First-principles data

(110)-oriented PdNiSb surface in F-43m, 6.2-Å-thick slab; TM; electron work function 4.7 eV
(100)-oriented HfPt2Cu surface in I4/mmm, 7.9-Å-thick slab; DFT (r2SCAN); electron work function 4.7 eV